Computed values

When electrons in CsHSeO4 (P21/c) is calculated with r2SCAN with spin–orbit coupling, the thermopower S with 1e+21 carriers/cm³ at 900 K is -48 μV/K.
When AuCuCa<sub>2</sub> (P2<sub>1</sub>/m) is calculated with r²SCAN, the principal EFG component V<sub>zz</sub> at the Au site is 15.1 ×10²¹ V/m² and the gold electric field gradient (EFG) asymmetry parameter is 0.71.
We ran r²SCAN on CuYS<sub>2</sub> (P2/m) and found that its polaron mass for holes is 1.0 mₑ.
We ran r2SCAN+rVV10 on PtBa<sub>4</sub> (Cmce) and found that its PDOS(E<sub>F</sub>) of barium 5d orbitals per eV per atom of Ba is 0.54 and its PDOS(E<sub>F</sub>) of platinum 5d orbitals per eV per atom of Pt is 0.053.
When Ti<sub>5</sub>MnS<sub>10</sub> (P-3m1) is calculated with r2SCAN with spin–orbit coupling, the magnetic anisotropy constant K is -0.16 MJ/m³ and the E<sub>MAE</sub> is -0.30 meV per magnetic atom.
We ran r²SCAN on La2Mg4FeCu (Amm2) and found that its Curie temperature is 256 K, its magnetic ordering temperature in the mean-field approximation is 340 K, its θ<sub>CW</sub> is 340 K and its magnon band width is 141 meV.
We ran r2SCAN+U on a chemically disordered alloy of VInO<sub>3</sub> (C2/c) and found that its net spin magnetization is 0.00 Bohr magnetons per atom.
We ran LAK on ZrCl<sub>3</sub> (P6<sub>3</sub>/mcm) and found that its local spin moment on Zr is 0.21 μB.
When the Yb<sub>3</sub>Ge<sub>5</sub>/SiGe(001) interface is calculated with r²SCAN, the interface energy per unit area is 0.69 J m⁻².
When CoFr<sub>2</sub>Cl<sub>6</sub> (Fm-3m) is calculated with r2SCAN+U+rVV10, the Bader partial charge averaged over Fr sites is 0.89 e, the Bader partial charge averaged over Co sites is 1.31 e and the Bader partial charge averaged over Cl sites is -0.51 e.
We ran r²SCAN on the 197Au Mössbauer effect in Zn<sub>4</sub>AuAg (C2/m) and found that its nuclear quadrupole splitting of Au is -0.98 mm/s, its principal EFG component V<sub>zz</sub> at the Au site is -9.16 ×10²¹ V/m² and its gold electric field gradient (EFG) asymmetry parameter is 0.28.
We ran r²SCAN on the CuTe/GaN(000-1) interface and found that its interface energy per unit area is 1.18 J m⁻².
When HfSiTe (P4/nmm) is calculated with HSE06 with spin–orbit coupling, the undoped thermopower at room temperature with ∇T along a is -1 μV/K and the undoped thermopower at 900 K with ∇T along a is -2 μV/K.
When GaNb3(PO4)6 (R3) (at 300 K) is calculated with r²SCAN, the κ<sub>ph</sub> ∥ a is 1.9 W m⁻¹ K⁻¹, the lattice thermal conductivity along [010] is 1.9 W m⁻¹ K⁻¹ and the κ<sub>L</sub> along c is 1.6 W m⁻¹ K⁻¹.
We ran r²SCAN on the 193Ir Mössbauer spectrum of Hf5Co2Ir (I4/mcm) and found that its nuclear quadrupole splitting of Ir is -0.32 mm/s, its principal EFG component V<sub>zz</sub> at the Ir site is -2.07 ×10²¹ V/m² and its iridium electric field gradient (EFG) asymmetry parameter is 0.00.
We ran r²SCAN on the 197Au Mössbauer spectrum of Ag4Au4In (I4/mmm) and found that its nuclear quadrupole splitting of Au is -0.24 mm/s, its principal EFG component V<sub>zz</sub> at the Au site is -2.24 ×10²¹ V/m² and its gold electric field gradient (EFG) asymmetry parameter is 0.31.